Computed values

| crystal | space group | system | method | result |
|---|---|---|---|---|
| ordered Mg$_{0.5}$Zn$_{0.5}$SiAs$_{2}$ | #82 | - | derived from AMSET without the carriers' screening of phonons (r2SCAN's bands fitted to HSE06's, with spin-orbit coupling), and from the phonons' Boltzmann equation (r2SCAN) | peak figure of merit with holes at 600 K for the lattice scaled from 300 K 0.172 |
| Ag1 Ge1 In1 S4 | I-4, No. 82 | - | DFT-HSE06 | theoretical band gap 2.63 eV |
| NbMoAl$_{6}$ | #123 | - | DFT-r2SCAN | density 4.74 g/cm³; energy above competing phases 20 meV/atom; cohesive energy 4.60 eV/atom; states at Fermi level 0.11 per eV per atom |
| BaSc$_{2}$O$_{2}$ | #139 | - | r2SCAN+rVV10 | width of the hyperbolic range of photon energy 0.00 eV; chroma C* 13; lightness L* 62; redness a* 7; yellowness b* 11; least plasma energy over polarisations 1.70 eV |
| LiTa$_{2}$Se$_{4}$ | #164 | - | r2SCAN+rVV10 | bulk modulus 58 GPa |
| LaCuO3 | R-3c | - | r2SCAN+U | shear modulus 71 GPa; Young's modulus 187 GPa |
| MgZn$_{2}$S$_{3}$ | #36 | gap: G0W0, wavelength: 589, thickness: 500 | an independent-particle absorption spectrum (r2SCAN+rVV10, shifted to G0W0's gap) | theoretical height of the onset of absorption above the band gap 0.03 eV; refractive index at 589 nm 2.18; birefringence at 589 nm 0.017 |
| ordered ZnSe$_{0.25}$S$_{0.75}$ | #160 | - | Boltzmann equation in r2SCAN+rVV10 | share of the lattice thermal conductivity that is tunnelling between modes at 300 K by the Boltzmann equation in r2SCAN 1.54 %; ratio of the best direction's lattice thermal conductivity to the worst's at 300 K by the Boltzmann equation in r2SCAN 1.11; lattice thermal conductivity in its worst direction at 300 K by the Boltzmann equation in r2SCAN 17.88 W/(m K); mean width of the phonons, as a share of their frequency, at 300 K by the Boltzmann equation in r2SCAN 1.55 %; mean lattice thermal conductivity at 300 K by the Boltzmann equation in r2SCAN 19.14 W/(m K) |